Task: estimate the r2SCAN meta-GGA result for HfMo3Ga2C2 (P3m1).
Answer: ΔEf -0.34 eV per atom

Q: What does DFT-LDA give for Ge2Bi2Se5 (R3m, rhombohedral) (remark: doubtful: it includes the strain energy of another functional's geometry)?
A: The ΔEf is -0.23 eV per atom.